DFT results

Calculations on CaPbTi$_{2}$O$_{6}$ (Pmm2, orthorhombic) with DD-RSH-CAM yield a theoretical band gap of 5.03 eV.

Calculations on ZrTiPd (Cmcm, orthorhombic) with r2SCAN yield a density of 7.527 g/cm³, a mean distance to the nearest neighbour of 2.798 Å, a lattice constant a of 4.560 Å, a lattice constant b of 10.37 Å, a lattice constant c of 4.582 Å and a mean distance from Zr to its 14 nearest neighbours of 3.064 Å.

With r2SCAN, we obtain for Si$_{4}$GeSn$_{3}$ (P2, monoclinic) (+2.4% axial strain in the [001] direction) a lowest optical phonon at the zone centre (negative if imaginary) of 61.37 cm⁻¹.

With r2SCAN, we obtain for MgS (R3m) a theoretical band gap of 4.16 eV.